{"compound": "amorphous HfO2 surface with an OH density of 6.7 nm⁻²", "system": "reaction O-H* + Hf(NMe2)4 → O-Hf(NMe2)3* + HNMe2 (Hf(NMe2)4 = tetrakis(dimethylamido)hafnium) at a full inhibitor layer of aniline (bound by aniline + OH* → C6H6N* + H2O; 4.2 per nm²), 1.19 nm² cell", "method": "ωB97M-V//r2SCAN+rVV10", "remark": "not checked against measurements; a surface atom is drawn up, over an unknown barrier; one patch of a glass that a learned potential made", "reaction energy (from the separated reactants to the adsorbed products) [eV]": -0.16, "reaction energy (from the separated reactants to the separated products) [eV]": 0.32}
{"compound": "dissociation of BCl3 into BCl2 and Cl in the gas phase", "method": "B2GP-PLYP-D3(BJ)//ωB97X-D3(BJ)", "remark": "not checked against measurements", "bond dissociation energy at 0 K [eV]": 5.01}
{"compound": "gas-phase dissociative electron attachment e⁻ + GeH2(OMe)2 → GeH(OMe)2⁻ + H", "method": "r2SCAN-D4//ωB97X-D3(BJ)", "remark": "not checked against measurements", "thermochemical threshold energy at 0 K [eV]": 1.34}
{"compound": "a 2-atom Mo cluster on α-cristobalite SiO2(101) with 4.9 Cl per nm²", "system": "unreacted with the surface", "method": "HSE06+D3(BJ)//r2SCAN+rVV10", "remark": "the same calculation in r2SCAN+rVV10 missed its lab check; rests on an intact structure that is metastable against reacting with the surface", "energy of the heaped or upright form less the flat-lying form [eV]": 0.06}
{"compound": "w-ZnO with 2.08% Se on the anion sublattice", "system": "stress-free, Zn48O47Se cell", "method": "r2SCAN+rVV10", "volume per cation site [Å³]": 23.73, "c/a ratio": 1.612, "mean internal parameter u": 0.3795}
{"compound": "fluorinated β-Ga2O3(010), with 11.6 F per nm²", "system": "reaction GaCl2* + F* → Ga vacancy + GaFCl2(g) at a top Ga atom (originally bonded to 3 F and 2 O), 1.37 nm² cell", "method": "r2SCAN+rVV10", "remark": "not checked against measurements; a state may be metastable; the surface is metastable, as it has a lower form", "desorption energy of the etch product [eV]": 4.56}
{"compound": "gas-phase reaction InH2(NEtMe) → InH2(NHMe) + C2H4", "method": "ωB97M-V//PBE0-D3(BJ)", "remark": "not checked against measurements", "activation enthalpy at 298 K (one step) [kJ/mol]": 278.3, "Gibbs energy of activation at 298 K and 1 bar (one step) [kJ/mol]": 275, "Gibbs energy of activation at 500 K and 1 bar (one step) [kJ/mol]": 273, "Gibbs energy of activation at 700 K and 1 bar (one step) [kJ/mol]": 272}
{"compound": "substitutional Ag at a site 3.8 Å below the Ir(100) surface", "method": "r2SCAN+rVV10 on rescaled rev-vdW-DF2 geometries", "remark": "the same calculation in rev-vdW-DF2 missed its lab check on pure metals; the real surface reconstructs, unlike this one", "substitution energy (Ag taken from solid Ag, Ir returned to solid Ir) [eV]": 1.41}